Computed values

With PBEsol+DMFT at 600 K with a fixed double counting, paramagnetic, we obtain for Y3Ni6Ga2 [Im-3m] a paramagnetic DMFT band gap of 0.0 eV, a DMFT mass enhancement of 1.16, a Sommerfeld constant per formula unit calculated within DMFT of 22.9 mJ/(mol K²), a max. local √⟨m_z²⟩ (DMFT) of 1.01 Bohr magnetons and a largest long-lived local moment along one axis in paramagnetic DMFT of 0.04 Bohr magnetons.
With r²SCAN, we obtain for Nd2Os2Ga [Immm] a shear modulus μ of 30 GPa and a Young modulus of 81 GPa.
With r²SCAN, we obtain for BaAgSF [P4/nmm] a shear modulus μ of 27 GPa and a Young modulus of 69 GPa.
Calculations on Rb$_2$LiAsO$_4$ [Cmc2$_1$] with diffusion Monte Carlo on cohesion (with LDA's fixed nodes, against r2SCAN) yield a DMC correction to E$_{coh}$ of 0.06 eV per atom.
Calculations on barium hafnium oxide (Ba$_3$Hf$_2$O$_7$) [I4/mmm] with r2SCAN, harmonic yield a softest optical mode frequency at the Γ point (r2SCAN, negative for an unstable mode) of 64 cm-1, a max. phonon frequency at q = 0 (r2SCAN, without NAC) of 673 cm-1, a lowest r2SCAN phonon frequency at zone-boundary points q = G/2 (negative if imaginary) of 33 cm-1, a frequency of the most unstable phonon mode from r2SCAN (negative, or 0 if all modes are stable) of 0 cm-1, a max. phonon freq. (r2SCAN) of 798 cm-1 and a r2SCAN phonon frequency averaged over all modes of 264 cm-1.
With r²SCAN, we obtain for sodium silver aluminum selenide (NaAgAl$_2$Se$_4$) [I-4] a ΔE$_f$ of -0.97 eV per atom.
Calculations on Sc$_6$SiS$_5$ [C2/m] with r²SCAN yield a total magnetic moment per atom of 0.00 μ_B/atom.
With r2SCAN+U, we obtain for the (011) surface plane of barium titanium oxide (Ba$_4$Ti$_{11}$O$_{26}$) [P1] a surface energy of 0.95 J/m2.